Relaxed structures from a DFT study of the ligand transfer F* + In(CH3)3 → CH3* + InF(CH3)2, which hands CH3 to a top Mg atom (originally bonded to 5 F) on MgF2(110)

They can include metastable forms and reference structures, such as a clean host or a free molecule. Learned potentials proposed many of the starting structures, and made any amorphous part.

A slab (3 C, 96 F, 9 H, 1 In and 48 Mg atoms), relaxed in r2SCAN+rVV10 with the first 40 atoms held:
157
Lattice="13.0206 0 0 6.5103 12.1487 0 0 0 25" pbc="T T F"
F 0.002 -0.001 6
F 6.512 -0.001 6
F 6.512 3.036 6
F 13.023 3.036 6
F 6.512 6.074 6
F 13.022 6.073 6
F 6.512 9.111 6
F 13.022 9.111 6
Mg 6.51 1.518 7.135
Mg 13.02 1.518 7.135
Mg 6.51 4.555 7.135
Mg 13.02 4.555 7.135
Mg 6.51 7.592 7.135
Mg 13.02 7.592 7.135
Mg 6.51 10.629 7.135
Mg 13.02 10.629 7.135
F 2.028 1.517 7.167
F 4.482 1.518 7.162
F 8.538 1.517 7.167
F 10.992 1.518 7.162
F 4.481 4.555 7.162
F 8.538 4.554 7.167
F 10.992 4.554 7.162
F 15.048 4.555 7.167
F 4.481 7.592 7.162
F 8.538 7.591 7.167
F 10.992 7.591 7.162
F 15.048 7.592 7.167
F 8.538 10.629 7.167
F 10.992 10.629 7.162
F 15.048 10.629 7.167
F 17.503 10.629 7.162
Mg 3.255 -0.001 7.346
Mg 9.765 -0.001 7.346
Mg 3.255 3.036 7.346
Mg 9.765 3.036 7.346
Mg 3.255 6.074 7.346
Mg 9.765 6.073 7.346
Mg 9.765 9.11 7.346
Mg 16.275 9.111 7.346
F 6.505 0.001 8.548
F 6.506 3.039 8.543
F 6.506 6.072 8.547
F 13.016 6.073 8.547
F 6.506 9.109 8.55
F 13.016 9.112 8.547
F 13.017 3.035 8.551
F 19.527 12.147 8.552
F 3.261 0.007 9.263
F 9.776 0 9.258
F 3.267 3.037 9.271
F 9.77 3.036 9.259
F 3.269 6.066 9.262
F 9.769 6.074 9.258
F 9.77 9.112 9.259
F 16.288 9.109 9.258
Mg 0.005 0.001 10.538
F 1.3 1.517 10.534
F 5.217 1.515 10.543
F 7.815 1.513 10.512
Mg 9.77 1.518 10.533
F 11.724 1.517 10.541
Mg 6.516 3.029 10.511
Mg 13.025 3.035 10.535
F 7.813 4.555 10.519
Mg 9.77 4.555 10.528
F 11.722 4.553 10.531
F 14.318 4.552 10.533
Mg 6.518 6.075 10.519
Mg 13.024 6.073 10.526
F 7.814 7.592 10.518
Mg 9.769 7.594 10.528
F 11.721 7.595 10.529
F 14.317 7.595 10.525
Mg 16.278 7.594 10.54
Mg 6.517 9.115 10.53
Mg 13.023 9.112 10.528
F 7.813 10.631 10.521
Mg 9.767 10.631 10.531
F 11.722 10.629 10.534
F 14.322 10.631 10.518
Mg 16.279 10.632 10.531
F 18.239 10.63 10.545
Mg 13.023 12.145 10.529
Mg 3.257 1.524 10.56
Mg 3.258 4.544 10.567
F 5.225 4.555 10.562
F 5.223 7.592 10.555
F 9.767 0.005 11.809
F 9.758 3.042 11.812
F 9.761 6.075 11.808
F 16.26 6.08 11.791
F 9.75 9.105 11.814
F 16.269 9.133 11.801
F 9.759 12.133 11.813
F 3.246 3.021 11.851
F 6.575 3.012 12.486
F 13.013 3.029 12.518
F 6.605 6.081 12.519
F 12.982 6.074 12.503
F 6.573 9.117 12.516
F 13.007 9.123 12.508
F 6.527 12.143 12.527
F 13.049 12.139 12.513
Mg 3.269 0.002 13.724
Mg 9.778 3.036 13.723
F 4.525 4.586 13.725
Mg 9.798 6.074 13.715
Mg 16.279 6.093 13.712
F 4.518 7.598 13.718
Mg 9.761 9.109 13.727
Mg 16.28 9.106 13.726
Mg 16.296 12.144 13.721
Mg 3.273 3.051 13.823
Mg 6.527 4.529 13.814
F 15.049 4.585 13.832
F 15.035 7.605 13.785
F 2.045 1.506 13.929
F 4.517 1.506 13.856
Mg 6.53 1.504 13.912
F 8.555 1.517 13.918
F 11.007 1.521 13.908
Mg 13.043 1.518 13.943
F 8.545 4.575 13.924
F 11.002 4.55 13.911
Mg 13.039 4.559 13.914
Mg 6.506 7.589 13.887
F 10.995 7.601 13.899
Mg 13.027 7.596 13.904
Mg 6.518 10.624 13.944
F 8.544 10.625 13.942
F 10.999 10.623 13.906
Mg 13.032 10.626 13.934
F 15.061 10.636 13.912
F 17.518 10.621 13.895
F 8.534 7.562 13.968
F 6.535 3.063 15.024
F 6.516 0.002 15.068
F 13.053 3.05 15.067
F 6.327 6.016 15.077
F 13.046 6.083 15.051
F 6.479 9.072 15.066
F 13.041 9.101 15.06
F 19.521 12.142 15.08
H 4.43 3.035 15.831
H 2.781 3.869 15.933
H 15.753 7.267 15.965
H 17.321 8.15 16.171
C 3.748 3.667 16.406
C 16.672 7.356 16.551
In 4.839 5.531 16.898
H 3.522 3.12 17.323
H 16.337 7.657 17.548
H 7.192 4.762 18.008
C 6.462 5.514 18.308
H 6.945 6.49 18.339
H 6.109 5.267 19.31

A slab (3 C, 96 F, 9 H, 1 In and 48 Mg atoms), relaxed in r2SCAN+rVV10 with the first 40 atoms held:
157
Lattice="13.0206 0 0 6.5103 12.1487 0 0 0 25" pbc="T T F"
F 0.002 -0.001 6
F 6.512 -0.001 6
F 6.512 3.036 6
F 13.023 3.036 6
F 6.512 6.074 6
F 13.022 6.073 6
F 6.512 9.111 6
F 13.022 9.111 6
Mg 6.51 1.518 7.135
Mg 13.02 1.518 7.135
Mg 6.51 4.555 7.135
Mg 13.02 4.555 7.135
Mg 6.51 7.592 7.135
Mg 13.02 7.592 7.135
Mg 6.51 10.629 7.135
Mg 13.02 10.629 7.135
F 2.028 1.517 7.167
F 4.482 1.518 7.162
F 8.538 1.517 7.167
F 10.992 1.518 7.162
F 4.481 4.555 7.162
F 8.538 4.554 7.167
F 10.992 4.554 7.162
F 15.048 4.555 7.167
F 4.481 7.592 7.162
F 8.538 7.591 7.167
F 10.992 7.591 7.162
F 15.048 7.592 7.167
F 8.538 10.629 7.167
F 10.992 10.629 7.162
F 15.048 10.629 7.167
F 17.503 10.629 7.162
Mg 3.255 -0.001 7.346
Mg 9.765 -0.001 7.346
Mg 3.255 3.036 7.346
Mg 9.765 3.036 7.346
Mg 3.255 6.074 7.346
Mg 9.765 6.073 7.346
Mg 9.765 9.11 7.346
Mg 16.275 9.111 7.346
F 6.509 -0.001 8.55
F 13.02 0.002 8.547
F 6.509 6.073 8.55
F 13.019 6.07 8.548
F 6.51 9.111 8.548
F 13.02 9.11 8.549
F 6.509 3.036 8.551
F 13.02 3.036 8.551
F 3.25 0.012 9.26
F 9.767 0 9.259
F 3.249 3.036 9.272
F 9.768 3.036 9.259
F 3.25 6.06 9.26
F 9.767 6.073 9.259
F 9.764 9.107 9.256
F 16.274 9.114 9.256
Mg 6.508 0 10.532
F 5.212 1.518 10.539
F 7.81 1.517 10.53
Mg 9.764 1.517 10.531
F 11.721 1.519 10.532
Mg 6.509 3.036 10.535
Mg 13.017 3.036 10.53
F 5.212 4.554 10.539
F 7.81 4.556 10.53
Mg 9.764 4.555 10.531
F 11.721 4.553 10.532
Mg 6.508 6.073 10.532
Mg 13.019 6.077 10.522
F 5.211 7.593 10.524
F 7.81 7.591 10.532
Mg 9.765 7.591 10.534
F 11.72 7.594 10.524
F 14.317 7.594 10.528
Mg 16.275 7.592 10.519
Mg 6.509 9.108 10.531
Mg 13.019 9.113 10.531
F 7.807 10.627 10.527
Mg 9.765 10.628 10.519
F 11.722 10.628 10.524
F 14.32 10.63 10.532
Mg 16.275 10.63 10.534
F 18.23 10.627 10.524
Mg 6.509 12.144 10.521
F 1.292 1.521 10.554
Mg 3.255 1.53 10.565
Mg 3.255 4.543 10.566
F 14.313 4.551 10.554
F 9.773 0.003 11.812
F 9.769 3.036 11.808
F 9.773 6.069 11.812
F 16.275 6.093 11.794
F 9.767 9.111 11.803
F 16.277 9.111 11.804
F 9.764 12.128 11.793
F 3.262 3.036 11.862
F 6.531 3.036 12.514
F 12.974 3.037 12.536
F 6.519 6.082 12.514
F 12.99 6.084 12.503
F 6.504 9.11 12.515
F 13.015 9.111 12.514
F 13.029 12.14 12.513
F 19.501 12.136 12.501
Mg 9.764 0 13.725
Mg 9.743 3.036 13.717
Mg 9.764 6.073 13.725
Mg 16.271 6.08 13.698
Mg 9.764 9.11 13.716
Mg 16.274 9.112 13.716
Mg 9.761 12.141 13.695
F 2.001 1.498 13.821
Mg 3.27 3.036 13.846
F 15.021 4.574 13.822
F 4.489 1.484 13.857
Mg 6.501 1.514 13.927
F 8.536 1.513 13.902
F 10.993 1.533 13.925
Mg 13.018 1.5 13.876
F 10.993 4.539 13.93
F 4.489 4.589 13.857
Mg 6.502 4.558 13.927
F 8.536 4.559 13.902
Mg 13.018 4.571 13.881
F 4.479 7.597 13.902
Mg 6.508 7.59 13.934
F 8.538 7.593 13.898
F 10.991 7.589 13.909
Mg 13.017 7.599 13.928
F 15.042 7.595 13.892
Mg 6.507 10.622 13.927
F 8.532 10.626 13.892
F 10.989 10.624 13.9
Mg 13.018 10.632 13.932
F 15.048 10.629 13.898
F 17.501 10.632 13.909
F 13.024 0.012 15.043
F 13.027 6.061 15.045
F 6.516 -0.001 15.067
F 6.497 3.037 15.057
F 13.062 3.033 15.101
F 6.517 6.074 15.068
F 6.512 9.111 15.067
F 13.022 9.112 15.066
H 3.089 2.12 15.88
H 3.084 3.95 15.882
C 2.949 3.034 16.466
H 3.755 3.034 17.201
In 13.928 3.027 17.329
H 0.574 0.289 17.479
H 13.667 5.767 17.572
H 12.081 5.007 17.691
H 12.074 1.089 17.882
C 13.156 1.127 18.017
C 13.126 4.922 17.993
H 13.362 1.018 19.083
H 13.165 4.975 19.083

A slab (3 C, 96 F, 9 H, 1 In and 48 Mg atoms), relaxed in r2SCAN+rVV10 with the first 40 atoms held:
157
Lattice="13.0206 0 0 6.5103 12.1487 0 0 0 25" pbc="T T F"
F 0.002 -0.001 6
F 6.512 -0.001 6
F 6.512 3.036 6
F 13.023 3.036 6
F 6.512 6.074 6
F 13.022 6.073 6
F 6.512 9.111 6
F 13.022 9.111 6
Mg 6.51 1.518 7.135
Mg 13.02 1.518 7.135
Mg 6.51 4.555 7.135
Mg 13.02 4.555 7.135
Mg 6.51 7.592 7.135
Mg 13.02 7.592 7.135
Mg 6.51 10.629 7.135
Mg 13.02 10.629 7.135
F 2.028 1.517 7.167
F 4.482 1.518 7.162
F 8.538 1.517 7.167
F 10.992 1.518 7.162
F 4.481 4.555 7.162
F 8.538 4.554 7.167
F 10.992 4.554 7.162
F 15.048 4.555 7.167
F 4.481 7.592 7.162
F 8.538 7.591 7.167
F 10.992 7.591 7.162
F 15.048 7.592 7.167
F 8.538 10.629 7.167
F 10.992 10.629 7.162
F 15.048 10.629 7.167
F 17.503 10.629 7.162
Mg 3.255 -0.001 7.346
Mg 9.765 -0.001 7.346
Mg 3.255 3.036 7.346
Mg 9.765 3.036 7.346
Mg 3.255 6.074 7.346
Mg 9.765 6.073 7.346
Mg 9.765 9.11 7.346
Mg 16.275 9.111 7.346
F 0.001 0.001 8.548
F 6.51 -0.001 8.549
F 13.021 3.04 8.54
F 6.509 6.073 8.55
F 13.021 6.07 8.541
F 6.511 9.11 8.548
F 13.021 9.108 8.548
F 6.509 3.036 8.551
F 3.253 0.011 9.258
F 9.76 0.002 9.255
F 3.247 3.049 9.278
F 9.765 3.037 9.258
F 3.247 6.061 9.277
F 9.765 6.073 9.258
F 9.761 9.108 9.256
F 16.273 9.098 9.258
Mg 6.507 -0.001 10.532
F 1.292 1.516 10.54
F 5.213 1.517 10.539
F 7.809 1.516 10.532
Mg 9.762 1.518 10.528
F 11.716 1.513 10.508
Mg 6.506 3.036 10.533
Mg 13.016 3.028 10.501
F 7.811 4.554 10.526
Mg 9.761 4.555 10.525
F 11.718 4.555 10.519
Mg 6.507 6.073 10.531
Mg 13.016 6.08 10.503
F 5.214 7.592 10.539
F 7.81 7.594 10.529
Mg 9.763 7.592 10.527
F 11.717 7.595 10.51
F 14.312 7.592 10.543
Mg 6.508 9.111 10.529
Mg 13.019 9.114 10.53
F 7.808 10.628 10.53
Mg 9.765 10.628 10.518
F 11.721 10.627 10.519
F 14.318 10.63 10.531
Mg 16.275 10.631 10.515
F 18.232 10.631 10.517
Mg 6.509 12.144 10.53
Mg 3.254 1.53 10.561
Mg 3.253 4.554 10.604
F 5.214 4.555 10.551
F 14.304 4.554 10.567
Mg 16.275 7.579 10.561
F 9.776 0.005 11.807
F 9.77 3.039 11.808
F 9.77 6.072 11.808
F 9.778 9.104 11.809
F 16.281 9.139 11.785
F 9.772 12.122 11.79
F 3.254 3.022 11.86
F 16.274 6.085 11.859
F 6.548 3.03 12.513
F 12.939 3.009 12.482
F 6.553 6.077 12.511
F 12.938 6.097 12.487
F 6.528 9.13 12.512
F 12.98 9.112 12.517
F 13.031 12.13 12.515
F 19.492 12.145 12.516
Mg 9.77 0.005 13.718
Mg 9.736 3.036 13.716
Mg 12.979 4.55 13.746
Mg 9.736 6.073 13.716
Mg 9.776 9.104 13.721
Mg 16.284 9.123 13.688
Mg 9.771 12.136 13.694
F 2.001 1.479 13.787
F 4.494 1.478 13.839
Mg 3.247 3.023 13.843
F 4.483 4.553 13.84
F 15 4.557 13.782
Mg 16.275 6.092 13.843
F 4.501 7.635 13.811
F 15.024 7.633 13.782
Mg 6.5 1.507 13.918
F 8.535 1.513 13.903
Mg 13.027 1.52 13.909
Mg 6.483 4.554 13.912
F 8.525 4.555 13.925
F 10.98 4.556 13.913
Mg 6.503 7.603 13.909
F 8.537 7.598 13.906
Mg 13.033 7.586 13.909
Mg 6.514 10.636 13.938
F 8.543 10.622 13.903
F 10.999 10.615 13.921
Mg 13.027 10.619 13.939
F 15.052 10.633 13.898
F 17.508 10.646 13.916
F 10.993 1.545 13.95
F 10.998 7.56 13.955
F 13.128 3.115 15.022
F 13.154 5.987 15.027
F 0.019 0.024 15.072
F 6.477 3.032 15.058
F 6.473 6.08 15.053
F 6.509 9.112 15.067
F 13.041 9.082 15.074
F 13.037 12.142 15.069
H 4.104 2.861 15.888
H 4.175 6.317 15.862
H 2.585 1.893 16.099
H 15.717 7.328 16.112
C 3.103 2.823 16.342
C 16.199 6.371 16.32
In 14.834 4.624 16.524
H 3.357 2.732 17.403
H 3.443 6.417 17.382
H 12.44 4.027 17.605
C 13.231 4.692 17.946
H 12.845 5.708 18.018
H 13.565 4.365 18.931

A slab (1 C, 95 F, 3 H and 48 Mg atoms), relaxed in r2SCAN+rVV10 with the first 40 atoms held:
147
Lattice="13.0206 0 0 6.5103 12.1487 0 0 0 25" pbc="T T F"
F 0.002 -0.001 6
F 6.512 -0.001 6
F 6.512 3.036 6
F 13.023 3.036 6
F 6.512 6.074 6
F 13.022 6.073 6
F 6.512 9.111 6
F 13.022 9.111 6
Mg 6.51 1.518 7.135
Mg 13.02 1.518 7.135
Mg 6.51 4.555 7.135
Mg 13.02 4.555 7.135
Mg 6.51 7.592 7.135
Mg 13.02 7.592 7.135
Mg 6.51 10.629 7.135
Mg 13.02 10.629 7.135
F 2.028 1.517 7.167
F 4.482 1.518 7.162
F 8.538 1.517 7.167
F 10.992 1.518 7.162
F 4.481 4.555 7.162
F 8.538 4.554 7.167
F 10.992 4.554 7.162
F 15.048 4.555 7.167
F 4.481 7.592 7.162
F 8.538 7.591 7.167
F 10.992 7.591 7.162
F 15.048 7.592 7.167
F 8.538 10.629 7.167
F 10.992 10.629 7.162
F 15.048 10.629 7.167
F 17.503 10.629 7.162
Mg 3.255 -0.001 7.346
Mg 9.765 -0.001 7.346
Mg 3.255 3.036 7.346
Mg 9.765 3.036 7.346
Mg 3.255 6.074 7.346
Mg 9.765 6.073 7.346
Mg 9.765 9.11 7.346
Mg 16.275 9.111 7.346
F 6.509 3.036 8.55
F 6.508 6.074 8.55
F 6.509 9.112 8.549
F 13.019 0 8.554
F 13.019 3.036 8.554
F 13.018 6.072 8.554
F 13.019 9.11 8.55
F 13.018 12.147 8.55
F 3.252 -0.001 9.258
F 9.765 -0.001 9.258
F 3.253 3.036 9.257
F 9.764 3.036 9.258
F 9.766 6.072 9.257
F 16.272 6.073 9.258
F 9.763 9.112 9.258
F 16.273 9.112 9.258
Mg 13.017 0.003 10.541
F 1.297 1.521 10.54
Mg 3.253 1.518 10.529
F 5.209 1.517 10.532
F 7.806 1.517 10.532
Mg 9.763 1.518 10.533
F 11.719 1.522 10.538
Mg 6.508 3.036 10.534
Mg 13.018 3.036 10.544
F 11.719 4.55 10.539
Mg 3.253 4.555 10.531
F 5.209 4.554 10.53
F 7.806 4.555 10.532
Mg 9.763 4.554 10.533
F 14.318 4.551 10.543
Mg 6.507 6.074 10.534
Mg 13.016 6.07 10.542
F 5.209 7.593 10.528
F 7.806 7.593 10.53
Mg 9.763 7.593 10.53
F 11.719 7.591 10.534
F 14.316 7.589 10.538
Mg 16.273 7.592 10.532
Mg 6.507 9.112 10.53
Mg 13.017 9.109 10.533
F 7.806 10.632 10.539
Mg 9.763 10.63 10.533
F 11.719 10.629 10.531
F 14.317 10.629 10.532
Mg 16.274 10.629 10.534
F 18.23 10.631 10.535
Mg 13.017 12.147 10.534
F 3.255 0.002 11.807
F 9.765 -0.001 11.806
F 3.254 3.035 11.804
F 9.759 3.035 11.807
F 3.26 6.073 11.804
F 9.762 6.075 11.801
F 9.762 9.111 11.805
F 16.272 9.109 11.806
F 13.01 0.015 12.524
F 6.507 3.036 12.516
F 13.017 3.032 12.546
F 6.503 6.075 12.516
F 13.01 6.058 12.524
F 6.503 9.11 12.511
F 13.014 9.108 12.514
F 13.014 12.144 12.516
Mg 3.257 0 13.719
Mg 3.26 3.037 13.711
Mg 9.752 3.037 13.719
Mg 3.257 6.074 13.715
Mg 9.763 6.077 13.711
Mg 9.756 9.111 13.718
Mg 16.265 9.11 13.719
Mg 16.275 12.147 13.717
F 2.031 1.522 13.919
F 4.485 1.519 13.895
Mg 6.509 1.515 13.931
F 8.531 1.513 13.894
F 10.982 1.521 13.918
F 4.485 4.554 13.894
Mg 6.509 4.555 13.934
F 8.531 4.561 13.898
F 10.98 4.557 13.894
F 15.053 4.556 13.889
F 4.478 7.595 13.903
Mg 6.505 7.594 13.931
F 8.531 7.592 13.891
F 10.985 7.596 13.901
Mg 13.014 7.582 13.924
F 15.045 7.586 13.895
Mg 6.504 10.631 13.916
F 8.534 10.635 13.891
F 10.988 10.626 13.905
Mg 13.017 10.624 13.933
F 15.043 10.632 13.899
F 17.496 10.625 13.897
Mg 13.013 1.554 13.979
Mg 13.014 4.515 13.972
F 6.517 3.034 15.066
F 6.501 6.075 15.068
F 13.01 6.074 15.069
F 6.516 9.115 15.059
F 13.028 9.102 15.062
F 13.012 12.144 15.067
F 19.517 12.132 15.066
C 12.996 3.048 15.665
H 12.019 3.271 16.117
H 13.669 3.781 16.13
H 13.291 2.109 16.151

A molecule (2 C, 1 F, 6 H and 1 In atoms), relaxed in r2SCAN+rVV10:
10
pbc="F F F"
F 0.491 -0.427 -2.219
In 0.071 -0.063 -0.313
C 1.905 0.528 0.606
H 2.677 -0.173 0.293
H 2.169 1.519 0.236
H 1.842 0.552 1.691
C -2.019 -0.433 -0.083
H -2.222 -1.442 -0.44
H -2.355 -0.33 0.946
H -2.56 0.269 -0.717

A slab (3 C, 96 F, 9 H, 1 In and 48 Mg atoms), relaxed in r2SCAN+rVV10 with the first 40 atoms held:
157
Lattice="13.0206 0 0 6.5103 12.1487 0 0 0 25" pbc="T T F"
F 0.002 -0.001 6
F 6.512 -0.001 6
F 6.512 3.036 6
F 13.023 3.036 6
F 6.512 6.074 6
F 13.022 6.073 6
F 6.512 9.111 6
F 13.022 9.111 6
Mg 6.51 1.518 7.135
Mg 13.02 1.518 7.135
Mg 6.51 4.555 7.135
Mg 13.02 4.555 7.135
Mg 6.51 7.592 7.135
Mg 13.02 7.592 7.135
Mg 6.51 10.629 7.135
Mg 13.02 10.629 7.135
F 2.028 1.517 7.167
F 4.482 1.518 7.162
F 8.538 1.517 7.167
F 10.992 1.518 7.162
F 4.481 4.555 7.162
F 8.538 4.554 7.167
F 10.992 4.554 7.162
F 15.048 4.555 7.167
F 4.481 7.592 7.162
F 8.538 7.591 7.167
F 10.992 7.591 7.162
F 15.048 7.592 7.167
F 8.538 10.629 7.167
F 10.992 10.629 7.162
F 15.048 10.629 7.167
F 17.503 10.629 7.162
Mg 3.255 -0.001 7.346
Mg 9.765 -0.001 7.346
Mg 3.255 3.036 7.346
Mg 9.765 3.036 7.346
Mg 3.255 6.074 7.346
Mg 9.765 6.073 7.346
Mg 9.765 9.11 7.346
Mg 16.275 9.111 7.346
F 6.505 0.001 8.543
F 6.506 3.035 8.546
F 13.016 3.036 8.548
F 6.506 6.071 8.549
F 13.016 6.074 8.547
F 13.015 9.112 8.547
F 6.505 9.11 8.552
F 19.527 12.147 8.551
F 3.267 0.001 9.272
F 9.77 -0.001 9.259
F 3.269 3.028 9.263
F 9.769 3.036 9.258
F 3.267 6.071 9.257
F 9.77 6.074 9.259
F 9.771 9.119 9.263
F 16.287 9.113 9.258
F 1.297 1.516 10.535
F 7.813 1.517 10.518
Mg 9.77 1.518 10.529
F 11.722 1.516 10.533
Mg 6.517 3.038 10.516
Mg 13.024 3.036 10.527
Mg 3.257 4.555 10.541
F 7.814 4.555 10.517
Mg 9.769 4.556 10.529
F 11.721 4.557 10.531
F 14.318 4.558 10.524
Mg 6.517 6.077 10.529
Mg 13.023 6.075 10.528
F 5.218 7.593 10.544
F 7.812 7.593 10.521
Mg 9.767 7.593 10.529
F 11.722 7.592 10.534
F 14.321 7.594 10.516
Mg 16.279 7.595 10.528
Mg 6.515 9.112 10.538
Mg 13.023 9.107 10.528
F 7.81 10.628 10.535
F 11.728 10.627 10.543
F 14.326 10.624 10.51
Mg 16.28 10.631 10.533
F 18.234 10.629 10.542
Mg 6.515 12.147 10.536
Mg 13.026 12.141 10.508
Mg 3.257 1.508 10.571
F 5.225 1.517 10.563
F 5.222 4.555 10.554
Mg 9.767 10.636 10.56
F 9.756 0.005 11.813
F 3.24 3.045 11.799
F 9.759 3.038 11.809
F 9.749 6.068 11.814
F 16.268 6.095 11.797
F 9.757 9.095 11.811
F 16.276 9.116 11.808
F 9.756 12.133 11.853
F 6.605 3.044 12.515
F 12.986 3.039 12.505
F 6.571 6.078 12.516
F 13.009 6.085 12.509
F 6.527 9.103 12.527
F 13.05 9.102 12.511
F 13.088 12.123 12.483
F 19.525 12.141 12.519
Mg 9.779 -0.001 13.724
F 4.524 1.548 13.736
Mg 9.797 3.036 13.717
Mg 3.259 3.057 13.725
F 4.516 4.567 13.727
Mg 3.257 6.072 13.718
Mg 9.76 6.071 13.726
Mg 9.778 9.112 13.721
Mg 16.295 9.108 13.719
Mg 3.271 0.011 13.825
F 2.029 1.548 13.839
Mg 6.531 1.49 13.805
F 15.036 4.572 13.795
F 11.029 10.613 13.841
F 8.547 1.538 13.935
F 11.004 1.514 13.91
Mg 13.04 1.521 13.915
Mg 6.505 4.55 13.887
F 10.995 4.564 13.9
Mg 13.027 4.56 13.907
F 4.495 7.584 13.895
Mg 6.517 7.586 13.943
F 8.543 7.586 13.941
F 10.998 7.585 13.902
Mg 13.03 7.59 13.932
F 15.059 7.6 13.908
Mg 6.532 10.628 13.943
F 8.553 10.614 13.926
Mg 13.04 10.615 13.908
F 15.065 10.63 13.918
F 17.518 10.632 13.907
F 8.533 4.526 13.966
F 6.53 0.027 15.02
F 0.031 0.011 15.067
F 6.33 2.97 15.069
F 13.046 3.045 15.052
F 6.479 6.035 15.066
F 13.038 6.066 15.061
F 6.495 9.103 15.079
F 13.024 9.115 15.066
H 10.9 12.037 15.811
H 2.756 0.752 15.931
H 2.728 4.106 15.983
H 4.28 5.007 16.205
C 3.726 0.534 16.392
C 3.649 4.191 16.567
In 4.856 2.374 16.877
H 10.007 12.131 17.306
H 3.309 4.464 17.57
H 7.203 1.48 17.873
C 6.543 2.281 18.207
H 7.088 3.224 18.195
H 6.235 2.066 19.23

A slab (3 C, 96 F, 9 H, 1 In and 48 Mg atoms), relaxed in r2SCAN+rVV10 with the first 40 atoms held:
157
Lattice="13.0206 0 0 6.5103 12.1487 0 0 0 25" pbc="T T F"
F 0.002 -0.001 6
F 6.512 -0.001 6
F 6.512 3.036 6
F 13.023 3.036 6
F 6.512 6.074 6
F 13.022 6.073 6
F 6.512 9.111 6
F 13.022 9.111 6
Mg 6.51 1.518 7.135
Mg 13.02 1.518 7.135
Mg 6.51 4.555 7.135
Mg 13.02 4.555 7.135
Mg 6.51 7.592 7.135
Mg 13.02 7.592 7.135
Mg 6.51 10.629 7.135
Mg 13.02 10.629 7.135
F 2.028 1.517 7.167
F 4.482 1.518 7.162
F 8.538 1.517 7.167
F 10.992 1.518 7.162
F 4.481 4.555 7.162
F 8.538 4.554 7.167
F 10.992 4.554 7.162
F 15.048 4.555 7.167
F 4.481 7.592 7.162
F 8.538 7.591 7.167
F 10.992 7.591 7.162
F 15.048 7.592 7.167
F 8.538 10.629 7.167
F 10.992 10.629 7.162
F 15.048 10.629 7.167
F 17.503 10.629 7.162
Mg 3.255 -0.001 7.346
Mg 9.765 -0.001 7.346
Mg 3.255 3.036 7.346
Mg 9.765 3.036 7.346
Mg 3.255 6.074 7.346
Mg 9.765 6.073 7.346
Mg 9.765 9.11 7.346
Mg 16.275 9.111 7.346
F 6.51 -0.001 8.55
F 13.02 0.002 8.547
F 6.51 6.073 8.55
F 13.02 6.07 8.547
F 6.51 9.111 8.548
F 13.02 9.11 8.548
F 6.509 3.036 8.551
F 13.02 3.036 8.552
F 3.249 0.012 9.26
F 9.767 -0.001 9.259
F 3.248 3.036 9.272
F 9.767 3.036 9.259
F 3.249 6.06 9.26
F 9.767 6.073 9.259
F 9.763 9.107 9.256
F 16.273 9.114 9.256
Mg 6.507 0 10.532
F 5.212 1.518 10.538
F 7.81 1.517 10.532
Mg 9.763 1.517 10.531
F 11.721 1.519 10.531
Mg 6.508 3.036 10.535
Mg 13.017 3.036 10.531
F 5.212 4.554 10.538
F 7.81 4.556 10.532
Mg 9.763 4.555 10.531
F 11.721 4.553 10.532
Mg 6.507 6.073 10.532
Mg 13.019 6.077 10.522
F 5.211 7.593 10.523
F 7.809 7.591 10.533
Mg 9.765 7.591 10.534
F 11.72 7.594 10.523
F 14.316 7.594 10.529
Mg 16.275 7.592 10.519
Mg 6.509 9.108 10.53
Mg 13.019 9.113 10.53
F 7.806 10.627 10.529
Mg 9.765 10.629 10.52
F 11.721 10.628 10.524
F 14.32 10.63 10.533
Mg 16.275 10.63 10.534
F 18.23 10.627 10.523
Mg 6.508 12.145 10.521
F 1.292 1.522 10.555
Mg 3.254 1.53 10.566
Mg 3.254 4.543 10.566
F 14.312 4.551 10.555
F 9.773 0.003 11.811
F 9.77 3.036 11.807
F 9.773 6.07 11.811
F 16.276 6.092 11.794
F 9.767 9.111 11.803
F 16.278 9.11 11.803
F 9.766 12.129 11.794
F 3.264 3.036 11.861
F 6.527 3.036 12.515
F 12.972 3.036 12.536
F 6.516 6.081 12.514
F 12.988 6.084 12.502
F 6.503 9.109 12.513
F 13.013 9.111 12.514
F 13.026 12.14 12.514
F 19.499 12.137 12.501
Mg 9.762 0 13.724
Mg 9.742 3.036 13.716
Mg 9.762 6.073 13.725
Mg 16.27 6.079 13.697
Mg 9.763 9.11 13.716
Mg 16.274 9.111 13.716
Mg 9.76 12.142 13.698
F 1.999 1.499 13.816
Mg 3.267 3.037 13.845
F 15.019 4.573 13.817
F 4.487 1.485 13.866
Mg 6.5 1.515 13.928
F 8.535 1.514 13.901
F 10.992 1.532 13.927
Mg 13.015 1.502 13.879
F 10.992 4.54 13.928
F 4.487 4.588 13.864
Mg 6.501 4.558 13.928
F 8.535 4.559 13.9
Mg 13.016 4.57 13.881
F 4.478 7.596 13.904
Mg 6.507 7.59 13.933
F 8.537 7.593 13.897
F 10.99 7.589 13.91
Mg 13.017 7.599 13.925
F 15.042 7.595 13.89
Mg 6.507 10.621 13.922
F 8.531 10.626 13.889
F 10.989 10.625 13.904
Mg 13.018 10.631 13.932
F 15.048 10.628 13.896
F 17.501 10.632 13.909
F 0.006 0.01 15.04
F 13.029 6.061 15.044
F 6.501 3.037 15.059
F 13.056 3.035 15.106
F 6.519 6.074 15.068
F 6.512 9.112 15.065
F 13.023 9.11 15.065
F 13.03 12.147 15.068
H 3.007 2.132 15.886
H 3.031 3.963 15.895
C 2.908 3.046 16.48
H 3.727 3.031 17.198
H 0.359 0.344 17.37
In 13.894 3.05 17.362
H 13.472 5.78 17.463
H 11.998 4.931 17.944
C 13.086 4.939 18.035
C 13.134 1.149 18.059
H 12.051 1.192 18.176
H 0.546 0.926 19.037
H 13.33 5.078 19.09
